Computed values

hydroxylated wurtzite ZnO(0001), with 5.6 bridging OH per nm², reaction O-H* + In(NMe2)3 → O-In(NMe2)2* + HNMe2 (first ligand exchange), 1.08 nm² cell; r²SCAN+rVV10 (remark: the polar slab has an unscreened field); d(H–N) at the TS (bond formed) 1.36 angstrom; d(In–O) at the TS (bond formed) 2.17 angstrom; d(O–H) at the TS (bond cleaved) 1.16 angstrom; d(In–N) at the TS (bond cleaved) 2.33 angstrom; lower bound on the TS imaginary frequency 862 cm⁻¹
OH-terminated m-HfO$_{2}$(-111) (terminal OH: 2.3 nm⁻², bridging OH: 2.3 nm⁻²), F atom (bonded to Cl, and to Hf of the surface) of intact adsorbed ClF3, adsorbed at an areal density of 0.76/nm²; HSE06 ΔSCF on r²SCAN+rVV10 geometries (remark: its lab check passed, but had no case like this; partly dissociated, with a bond stretched by over 18%; at best metastable, as a reacted form is lower; less sure, as electrons probably drifted into a level that the hole pulls down); F 1s BE (vs. E$_{vac}$ of the adsorbate-free surface, one-point calibration to experiment) 691.06 eV
non-polar orthorhombic (Pbcn) Hf0.5Zr0.5O2 with Sn on 18.8% of the cation sites, stress-free, one quasi-random Hf13Zr13Sn6O64 cell; r²SCAN+rVV10; effective coordination number of Sn 5.9; mean Sn bond length 2.067 angstrom; effective coordination number of Hf 5.8; mean Hf bond length 2.080 angstrom; effective coordination number of Zr 5.8; mean Zr bond length 2.096 angstrom
bare, unpassivated (100) TiN, N atom (bonded to 2 C and Si) of intact adsorbed SiH(NMe2)3, adsorbed at an areal density of 0.86/nm²; r²SCAN+rVV10; N–C bond length 1.45 angstrom; N–Si bond length 1.75 angstrom; height above the topmost non-hydrogen atom of the adsorbate-free surface 3.4 angstrom
zinc-blende GeSi, chromium replacing germanium; hybrid DFT (HSE06) (remark: this method missed its lab check); highest stable charge state 0.00 e; q$_{min}$ (lowest stable charge state) -1 e
amorphous In-Ga-Zn oxide (In:Ga:Zn = 1:4:1), In atom (with a share of the trapped electrons; neighbours O at 2.11, 2.22, 2.22, 2.37 and 2.39 Å; nearest metal Ga at 2.77 Å; 1.86 Å from the defect) at an O vacancy holding one H (charge -1; as H on metal; the missing O was bonded to 1 In and 2 Ga; nearest metals Ga at 1.4 Å, In at 1.9 Å, Ga at 2.1 Å, In at 3.4 Å and Ga at 3.5 Å); DFT (r2SCAN) (remark: a learned potential made the glass; metals trap two of the electrons, and in HSE06 such forms are almost never as stable as charge +1); s-electron gain inside the atomic sphere vs. the same atom with no defect 0.12
sinoite (disilicon dinitride oxide), oxygen–silicon divacancy, charge 0, spin 1, about C1 symmetry, nucleus: Si with 1 O at 1.63 Å and 3 N at 1.69 to 1.74 Å, 1.69 Å from the atom with the most spin, the higher in isotropic coupling's size of 2 such; r²SCAN on HSE06 geometries (remark: the ground state is unsure; the isotropic part lacks core polarization); ²⁹Si isotropic hyperfine coupling constant 16.0 MHz; anisotropic ²⁹Si hyperfine constant b (A∥ = a + 2b) -0.94 MHz
H$_{3}$O⁺-promoted hydrolysis of the Si–N bond of the Si3N4 model cluster Si(NH$_{2}$)$_{2}$F-NHSiH$_{3}$ in water, 1 M etchant, 4 more waters treated explicitly, associative channel, distinct from the lowest-lying path found; PBE0-D3(BJ)/SMD//B3LYP-D4 (remark: this method missed its lab check; a structure keeps a stray imaginary mode; ωB97M-V's Si-N barriers are far below those from measured etch rates); effective activation Gibbs energy at 25 °C (maximum rise above the lowest preceding minimum, reactants included) 34.5 kJ mol⁻¹
indium gallium zinc oxide (P2/m, monoclinic), tin replacing gallium paired with a zinc vacancy, Ga and Zn ordered in rows, charge 0, spin 1/2, about C1 symmetry, nucleus: In with 6 O at 2.13 to 2.22 Å, 2.22 Å from the atom with the most spin, the higher in isotropic coupling's size of 2 such; hybrid DFT (HSE06) (remark: this charge is never the stable one; the isotropic part lacks core polarization); smallest-magnitude principal value of the ¹¹⁵In hyperfine tensor -177 MHz; A(¹¹⁵In) principal value (second largest in magnitude) -181 MHz; largest-magnitude principal value of the ¹¹⁵In hyperfine tensor -183 MHz
W(110) (clean surface), reaction Hf(NMe2)4 → C8H23HfN4* + H* (by C-H scission; Hf(NMe2)4 = tetrakis(dimethylamido)hafnium) at a full inhibitor layer of 3-hexyne (bound by hexyne → C6H9* + ½ H2; 3.4 per nm²), less one molecule per cell,, lateral cell area: 1.48 nm²; optB88-vdW//r²SCAN+rVV10 (remark: not checked against measurements); E$_{TS}$ − E(separated reactants) -0.14 eV; surface reaction barrier starting from the adsorbed state 0.92 eV; ΔE$_{TS}$ = E$_{TS}$(with inhibitor) − E$_{TS}$(without inhibitor), best site on each surface 2.78 eV; E(adsorbed products) − E(separated reactants) -0.66 eV
clean, 2×1-reconstructed (001) face of silicon, band of the rock of SiH3 bonded to Si (2 modes per cell) at the reacting site after the step Si2H6(g) → Si2H5* + H* (at neighbouring atoms of two dimers in one row (bare Si and bare Ge)), lateral cell size 2.4 nm²; rev-vdW-DF2 (remark: not checked against measurements; the product may have lower forms); surface-normal component of the infrared intensity per cell 6.3 km/mol
gaseous CH2=C=O, name: ketene; ωB97M-V//ωB97X-D3(BJ) (remark: the ion is at best metastable); electron affinity (adiabatic) -0.34 eV
Pt adatom on a free-standing 1T-HfSe$_{2}$ monolayer with a nearest-neighbour Se divacancy across the layer, one vacancy in the top and one in the bottom face; r²SCAN+rVV10 (remark: not checked against measurements; may not be converged; the empty opening is metastable; leaving the opening costs more); through-plane migration barrier across the sheet from the landing site 0.97 eV
one H atom on defective freestanding ML 1H-WS$_{2}$ (single S vacancy in the top plane); transition-state theory on HSE06-D3(BJ) on r²SCAN+rVV10 geometries (remark: not checked against measurements; rough, by a factor of ten or more; no tunnelling); log10 of the rate of crossing the barrier through the sheet in s⁻¹ (from where it lands from above, 25 °C) -27.7; log10 of the rate of crossing the barrier through the sheet in s⁻¹ (from where it lands from above, 400 °C) -5.1
the gas-phase ion-pair formation e⁻ + CoCl2(NH3) → CoCl(NH3)⁺ + Cl⁻ + e⁻; CCSD(T)//ωB97X-D3(BJ) (remark: not checked against measurements); 0 K thermochemical limit for the reaction 7.54 eV
amorphous In-Ga-O with In:Ga = 1:1, O atom (bonded to 3 In and 1 Ga; 2.74 Å from the defect) at an O vacancy holding one H (charge +1; as H on metal; the missing O was bonded to 3 In and 1 Ga; nearest metals Ga at 1.9 Å, In at 2.2 Å, In at 2.5 Å, In at 2.8 Å and In at 3.2 Å); HSE06 on r²SCAN geometries (remark: such values missed their lab check; a learned potential made the glass); C_Q (e²qQ/h) of ¹⁷O -1.42 MHz
the gas-phase reaction Zn(iPr)2 → Zn(iPr) + iPr; PBE0-D3(BJ) (remark: the same calculation in ωB97M-V missed its lab check); bond-breaking enthalpy at 298 K 231.0 kJ mol⁻¹; reaction entropy at 298 K and 1 bar 188 J/(mol K)
bare NiAl(110), surface Al atom (bonded to 6 Ni and 4 Al, and to B of the adsorbate; 0.1 Å above the adsorbate-free surface's top heavy atom) beside intact adsorbed BH3, coverage 1.08 per nm²; r²SCAN ΔSCF on r²SCAN+rVV10 geometries (remark: its lab check passed, but had no case like this); ΔE$_{B}$(Al 2p3/2) relative to the substrate line 0.20 eV; initial-state part of BE(Al 2p3/2) − BE(substrate Al 2p3/2) 0.26 eV; Al 2p3/2 final-state shift vs. the substrate line -0.06 eV
wurtzite cadmium(II) selenide (P6$_{3}$mc, hexagonal), germanium replacing selenium; r²SCAN+rVV10 with HSE06 band edges (remark: may be too deep; such peaks were too low in GaN); photoluminescence peak energy for radiative recombination of a conduction-band electron with the defect in charge state +1 0.55 eV
TiCl$_{4}$ on bare La$_{2}$O$_{3}$(0001) in its hexagonal polymorph, associative (non-dissociative) adsorption at 0.83 nm⁻²; RPA+rSE@PBEsol//r²SCAN+rVV10 (remark: not checked against measurements); E$_{ad}$ (negative values indicate attraction to the surface) -2.53 eV
amorphous In-Ga-Zn oxide (In:Ga:Zn = 3:1:1), Zn atom (bonded to 4 O; 3.09 Å from the defect) at interstitial H (charge -1; as a hydroxyl; nearest metals In at 2.5 Å, Zn at 2.7 Å, In at 2.7 Å, In at 2.8 Å and Zn at 3.1 Å); HSE06 on r²SCAN geometries (remark: such values missed their lab check; a learned potential made the glass; it may ionize in a larger cell; metals trap two of the electrons, and in HSE06 such forms are almost never as stable as charge +1); ⁶⁷Zn C_Q 23.9 MHz
gaseous GeMe2F2, name: difluorodimethylgermane; ωB97M-V without VV10//ωB97X-D3(BJ) (remark: not checked against measurements); average static electronic dipole polarizability 8.02 Å3
alpha-germanium, divacancy (V2), at the measured lattice, charge -3, spin 1/2, about C1 symmetry, nucleus: Ge with 3 Ge at 2.49 to 2.52 Å, with the most spin; PBEsol on HSE06 geometries (remark: probably depends on the cell's size; sensitive to the k-mesh; rough, as it's sensitive to the k-mesh; the isotropic part lacks core polarization); a$_{iso}$(⁷³Ge) -96.2 MHz; uniaxial part (A∥ − A$_{iso}$)/2 of the Ge-73 hyperfine tensor -2.63 MHz
gas-phase reaction GaBr3 + HF → GaFBr2 + HBr; CCSD(T)//PBE0-D3(BJ) (remark: not checked against measurements; the saddle lies below the separated products; the barrier from the reactants' complex may be much higher); enthalpy of activation at 298 K (one step, relative to separated reactants) 26.2 kJ mol⁻¹
gold (Fm-3m, cubic), aluminum substitutional; DFT (r2SCAN) (remark: the same calculation in PBEsol missed its lab check); triply degenerate eigenvalue of the elastic dipole tensor (> 0 for dilatation of the crystal) -2.8 eV
Zn interstitial in hydrogenated amorphous silicon carbonitride (a-SiCN:H, 39 at.% H), charge +1, Fermi level at the gap centre, ⟨lowest-energy site⟩ averaged over the simulation cells; HSE06 on r²SCAN geometries (remark: not checked against measurements; the glass is a bond-switching model); solution energy referenced to the isolated Zn atom 0.98 eV
alpha-quartz SiO2 (P3221), B on Si's site next to N on O's site, charge +1, spin 1/2, about C1 symmetry, nucleus: O with 1 N at 1.33 Å and 1 Si at 1.75 Å, 1.33 Å from the atom with the most spin; r²SCAN on HSE06 geometries (remark: in a test radical the isotropic part was over 25% off the all-electron value); isotropic hyperfine interaction with the oxygen-17 nucleus -50.2 MHz; oxygen-17 anisotropic hyperfine constant b, defined by A∥ = a + 2b -47.3 MHz
amorphous In-Ga-Zn oxide (In:Ga:Zn = 10:1:1), O atom (bonded to 3 In; 2.77 Å from the defect) at interstitial H (charge -1; as H on metal; nearest metals In at 1.8 Å, In at 2.7 Å, In at 2.7 Å, In at 3.1 Å and In at 3.1 Å); DFT (r2SCAN) (remark: not checked against measurements; a learned potential made the glass; usually not the lowest form at this charge; without the cell's charged background, about 0.2 eV higher per unit of positive charge; with the core hole its sign may differ); O 1s BE shift (initial state only) vs. mean O BE of the defect-free film -0.06 eV; initial-state oxygen 1s core-electron binding energy minus that of the same atom without the defect -0.02 eV
gas-phase reaction Ru(EtCp)(dmpd) + Si(OH)(NH2)3 → Ru(OSi(NH2)3)(EtCp) + Hdmpd, second reactant: a molecular model of a silanol on nitride; surface modeled: silicon nitride; Hdmpd: 2,4-dimethyl-1,3-pentadiene, dmpd: 2,4-dimethylpentadienyl; r²SCAN-D4//ωB97X-D3(BJ) (remark: not checked against measurements; the saddle lies below the separated products; part of the path wasn't followed, so the barrier may be higher); ΔH‡(298 K) relative to separated reactants on the singlet surface 51.6 kJ mol⁻¹
amorphous Ga-Zn-O with Ga:Zn = 2:1, Ga atom (neighbours O at 1.80, 1.90 and 1.95 Å; nearest metal Ga at 2.87 Å; 4.85 Å from the defect) with the most spin in its sphere at an O vacancy holding one H (charge 0; as H on metal; the missing O was bonded to 2 Ga and 1 Zn; nearest metals Zn at 1.6 Å, Ga at 1.9 Å, Ga at 2.2 Å, Zn at 3.3 Å and Zn at 3.6 Å); HSE06 on r²SCAN geometries (remark: not checked against measurements; a learned potential made the glass; this method's Ga and In couplings were 30 to 70% too small in two measured radicals; the isotropic part lacks core polarization; this form is never the stable one in HSE06); ⁶⁹Ga isotropic HFC constant 1388 MHz; principal hyperfine parameter A$_{ii}$(⁶⁹Ga), smallest by absolute value 1321 MHz; intermediate-magnitude principal component of the gallium-69 hyperfine interaction 1326 MHz; principal value of A(⁶⁹Ga) with the largest magnitude 1518 MHz
N-for-O substitution in amorphous In-Zn oxide with 1 In to every 1 Zn, O site, d(Zn–O) = 1.87, 1.95 Å and d(In–O) = 2.03 Å in the defect-free cell; HSE06 (relaxed in HSE06) (remark: a learned potential made the glass; not checked against measurements, and a related check on crystals missed; one site in one model); donor ionization energy (+1/0) 0.55 eV; charge-state transition level (+1/0) referenced to the VBM 1.57 eV
β-gallium sesquioxide (C2/m, monoclinic), carbon replacing oxygen paired with an oxygen vacancy, defect charge +2, O sites with CN = 4 (host O–Ga 1.87–2.08 Å) and CN = 3 (host O–Ga 1.84–1.94 Å); DFT (r2SCAN); Bader atomic charge at a single Ga site (distance to defect centre: 2.8 Å) 1.94 e; Bader atomic charge at a single O site (distance to defect centre: 2.9 Å) -1.29 e; Bader atomic charge at a single Ga site (distance to defect centre: 3.0 Å) 1.91 e; Bader atomic charge at a single Ga site (distance to defect centre: 3.2 Å) 1.70 e; Bader atomic charge at a single Ga site (distance to defect centre: 3.3 Å) 1.95 e; average Bader charge of 2 O atoms 3.4 Å from the defect center -1.29 e